Computed values

formula, symmetry, system, method, result
MgZn2S2Se, P3m1, -3% biaxial strain in the (0001) plane, DFT (PBE), lowest optical phonon at the zone centre (negative if imaginary) 52.82 cm⁻¹; mean electronic relative permittivity 5.621; long-wavelength refractive index (mean over directions) 2.371
CdZn2S3, R3, "(0001) in-plane biaxial strain of +2%, no out-of-plane cell relaxation", DFT (PBE), "energy relative to the unstrained cell 6.852 meV/atom; mean in-plane stress, positive in tension 2.646 GPa"